Tl5Br2F3 (C2/m) by r2SCAN+rVV10 shifted to the HSE06 gap → refractive index at 589 nm (at 22° from a) 2.33, refractive index at 589 nm (at 31° from c) 2.35, refractive index at 589 nm (along b) 2.38
CoLi5Cl8 (Cmmm) by r2SCAN+U shifted to the HSE06 gap → refractive index at 589 nm (along a) 1.88, refractive index at 589 nm (along b) 1.88, refractive index at 589 nm (along c) 1.89
IrCrSbO6 (P42nm) by r2SCAN+U shifted to the HSE06 gap → refractive index at 589 nm (across c) 1.87, refractive index at 589 nm (along c) 1.67
Ag7S2BrCl2 (Imm2) by r2SCAN shifted to the HSE06 gap → refractive index at 589 nm (along a) 2.42, refractive index at 589 nm (along b) 2.46, refractive index at 589 nm (along c) 2.51